{"formula": "FeCoB2", "sg": "Pmn21, no. 31", "case": "+2% equibiaxial strain in (001)", "xc": "PET-OMat-S (machine-learned potential)", "E_strain [meV atom⁻¹]": 8.849, "mean in-plane normal stress in the tension-positive convention [GPa]": 8.769}
{"formula": "V2FeZn3", "sg": "P63/mmc, no. 194", "xc": "PBE", "atomic volume [Å³ per atom]": 13.6}
{"formula": "CoNiGeSi", "sg": "Pmn21", "case": "-3.6% biaxial strain in the (001) plane", "xc": "PBE", "remark": "doubtful", "d_max from Co to its first coordination shell [Å]": 2.872}
{"formula": "HfV3O8", "sg": "P2/m, no. 10", "xc": "LAK", "magnetic moment per atom [Bohr magnetons per atom]": 0.25}